With DFT-r2SCAN, we obtain for the (001) facet of monoclinic Ta12B2N5 (Cm) a surface energy σ of 2.83 J/m^2.
Calculations on the (120) facet of orthorhombic nickel ferrite (Imma) with DFT-r2SCAN yield a surface energy σ of 1.24 J/m^2.
Calculations on the (10-14) surface of GeTe (R3m) with r²SCAN+rVV10 yield a surface energy σ of 0.36 J/m^2.
With DFT-r2SCAN, we obtain for the (130) facet of orthorhombic NbW2CoB3 (Cmcm) a surface energy σ of 3.26 J/m^2.
With DFT-r2SCAN, we obtain for the (111) facet of cubic NaBaOsReO6 (F-43m) a surface energy σ of 1.23 J/m^2.
With DFT-r2SCAN, we obtain for the (20-23) facet of hexagonal Hf2Mn3Si (P6_3/mmc) a surface energy σ of 2.41 J/m^2.
Calculations on the (0001) surface of MnNi2Al3 (P-3m1) with DFT-r2SCAN yield a surface energy σ of 1.69 J/m^2.
Calculations on the (0001) facet of hexagonal tungsten dinitride (P-6m2) with DFT-r2SCAN yield a surface energy σ of 1.63 J/m^2.
Calculations on the (30-31) surface of Co3Si (P63/mmc) with DFT-r2SCAN yield a surface energy σ of 1.99 J/m^2.
With DFT-r2SCAN, we obtain for the (211) facet of CsCl-type hafnium nitride (Pm-3m) (remark: perhaps lowered by a distortion) a surface energy σ of 0.14 J/m^2.
Calculations on the (001) surface of MgB2C2 (Cmce) with r²SCAN+rVV10 yield a surface energy σ of 1.81 J/m^2.
With DFT-r2SCAN, we obtain for the (111) facet of triclinic indium vanadate (P-1) a surface energy σ of 0.81 J/m^2.
Calculations on the (10-1) facet of monoclinic Ta2Se3 (P2_1/m) with DFT-r2SCAN yield a surface energy σ of 0.12 J/m^2.
With DFT-r2SCAN, we obtain for the (11-22) facet of trigonal Ba3Sc4O9 (P-31c) a surface energy σ of 1.15 J/m^2.
With r²SCAN+rVV10, we obtain for the (001) surface of CuNb2Br2F12 (P-1) a surface energy σ of 0.14 J/m^2.
Calculations on the (11-20) facet of α-titanium(III) oxide with DFT-r2SCAN yield a surface energy σ of 1.45 J/m^2.